the H-transfer step from adsorbed CH2CF2 to the Rh(100) surface, CH2CF2* → CHCF2* + H* was studied in RPBE//rev-vdW-DF2, where its activation barrier relative to the adsorbed reactant equals 0.65 eV and its transition-state energy relative to the gas-phase reactant equals 0.10 eV.
Within r²SCAN+rVV10//rev-vdW-DF2, on-surface decomposition of Mo(N(CH3)2)4* to Mo(N(CH3)2)3* and N(CH3)2* on Mo(110) with an Al coverage of 14.3 per nm² (lateral cell area: 1.75 nm²) (remark: the same calculation in rev-vdW-DF2 missed its lab check on clean surfaces' barriers; the path may rise further; only an estimate, as no saddle converged) is found to have an activation barrier relative to the adsorbed reactant of 0.56 eV and a transition-state energy relative to the gas-phase reactant of -0.54 eV.